Calculations on a sheet of InS with PBEsol+D3(BJ) yield an electron affinity χ of 4.51 eV. Calculations on a 2D sheet of molybdenum diselenide (parallel bilayer, Se-on-Se stacking) with HSE06@PBE yield an electron affinity χ of 3.55 eV. Calculations on a sheet of InSe with PBE+D3 yield an electron affinity χ of 4.40 eV. Calculations on a 2D sheet of tungsten disulfide with r2SCAN meta-GGA yield an electron affinity χ of 3.83 eV. With r2SCAN meta-GGA, we obtain for a 2D sheet of WSeTe (bilayer, one layer rotated by 180°, Te directly above Se) (remark: doubtful) an electron affinity χ of 4.59 eV. Calculations on a sheet of BiSbTe3 (two layers, turned 180°, Te over a deeper Te) with HSEsol (remark: doubtful) yield an electron affinity χ of 4.28 eV. Calculations on a 2D sheet of cadmium chloride (parallel-stacked bilayer, Cl on top of Cd) with PBE+D3(BJ) yield an electron affinity χ of 4.19 eV. With r2SCAN+D3(BJ), we obtain for a 2D sheet of tin disulfide (180°-twisted bilayer, S-on-S stacking) an electron affinity χ of 5.28 eV. With HSE06@PBE, we obtain for a 2D sheet of ordered GaTe0.5Se0.5 (two monolayers stacked with a 180° twist, selenium over hollow sites) (remark: doubtful) an electron affinity χ of 3.61 eV. With r2SCAN meta-GGA, we obtain for a 2D sheet of GeSc2Se2Te2 (remark: doubtful) an electron affinity χ of 5.09 eV. With r2SCAN+rVV10, we obtain for a sheet of Ge2Sb2S5 an electron affinity χ of 4.77 eV. With LAK, we obtain for a sheet of GaSe (two layers, turned 180°, Se over a hollow) an electron affinity χ of 3.39 eV. Calculations on a 2D sheet of platinum dioxide with PBE+D3(BJ) yield an electron affinity χ of 5.30 eV. With r2SCAN meta-GGA, we obtain for a 2D sheet of Bi2Se2Te an electron affinity χ of 4.68 eV. With HSE06 hybrid DFT, we obtain for a sheet of MoSTe (two layers, parallel, Te over S) (remark: doubtful) an electron affinity χ of 5.91 eV. With DFT-LDA, we obtain for a sheet of ScBiSe2Te (two layers, parallel, Te over a deeper Se) (remark: doubtful) an electron affinity χ of 4.01 eV.